DFT results

| compound | space group | system | theory | result |
|---|---|---|---|---|
| Ge5 O32 Zr11 | P4̄ | ion: O, by: vacancy, directions: 1 | a learned potential (on structures that it relaxed and DFT didn't) | Em(V_O) along the lowest-barrier path (MLIP) 1.54 eV |
| N1 Na1 Sn1 | R3m | - | HSE06+D3 | E_form -0.2 eV atom⁻¹ |
| As1 Rh2 Sn1 | Pmn2₁ | - | r²SCAN+rVV10 | volume per atom 17 Å^3/atom |
| HfTa7O20 | P1 | - | r²SCAN | volume per atom 12 Å^3/atom |
| O6 Pb1 Zr2(311̄) | P2₁/c | - | PET-MAD | non-dissociative CH₄ adsorption energy for structures optimised and evaluated with a machine-learning interatomic potential -0.34 eV |
| Ti5Tc4Co2 | Cmcm | - | r²SCAN | B0 201 GPa |
| YCoSi3 | I4mm | - | r²SCAN | B0 131 GPa |
| melilite-type Ba₂MgSi₂O₇ | - | face: (1 0 0) | a search for surface states (r²SCAN) | calculated total extent of surface states into the band gap 1.27 eV; calculated extent of occupied surface states into the band gap 1.27 eV; calculated intrusion of empty surface bands into the bulk gap 0.00 eV |
| B10 In8 O30 Ru1 Zr1 | P1̄ | - | r²SCAN | volume per atom 10 Å^3/atom |
| Al16 Gd12 Hf3 O48 | R3̄ | - | r²SCAN | E_form -3.5 eV atom⁻¹ |
| O12 Pt1 Ru3 Zn2 | Cmmm | - | r²SCAN | volume per atom 11 Å^3/atom |
| Ba2 N9 Zr6(100) | P1̄ | - | r²SCAN | work function φ 2.6 eV |